- Si-I, Se–vacancy pair, charge +1, spin 1/2, about Cs symmetry, nucleus: Si with 3 Si at 2.36 to 2.48 Å, 3.68 Å from the atom with the most spin, mean of 2 alike: PBEsol on HSE06 geometries (remark: the isotropic part lacks core polarization) A<sub>iso</sub>(²⁹Si) -41.0 MHz, ²⁹Si anisotropic HFCC A<sub>aniso</sub> (A∥ = A<sub>iso</sub> + 2A_aniso) -2.72 MHz